{"formula": "β-Si3N4(0001) with NH2 and NH coverages of 6.0 and 6.0 nm⁻²", "case": "etch step (*N)2(*NH)SiF + HF(g) → (*N)2SiF2···*NH2 (HF adding across the Si-N back bond (to *NH); biaxially strained by -2%), 1.44 nm² surface cell", "xc": "transition-state theory on HSE06-D3(BJ)//r2SCAN+rVV10 with a ωB97M-V cluster correction", "remark": "r2SCAN+rVV10 missed its lab check on barriers; a lower path may exist", "log10 of the rate constant in s⁻¹ for reaction from the adsorbed state at 25 °C": -14.8, "log10 of the rate constant in s⁻¹ for reaction from the adsorbed state at 250 °C": -3.0, "log10 of the rate constant in s⁻¹ for reaction from the adsorbed state at 600 °C": 3.2}
{"formula": "chlorine-covered α-cristobalite SiO2(101) at 4.9 Cl atoms/nm²", "case": "etch step (*O)3SiCl + HCl(g) + H2O(g) → (*O)2SiCl2 + *OH + H2O(g) (HCl breaking the Si-O back bond, with H2O as the proton's relay), 1.63 nm² surface cell", "xc": "transition-state theory on rev-vdW-DF2//r2SCAN+rVV10", "remark": "r2SCAN+rVV10 missed its lab check on barriers; the products lie above the transition state", "log10 of the rate constant in s⁻¹ for reaction from the adsorbed state at 25 °C": -16.1, "log10 of the rate constant in s⁻¹ for reaction from the adsorbed state at 250 °C": -4.6, "log10 of the rate constant in s⁻¹ for reaction from the adsorbed state at 600 °C": 1.4}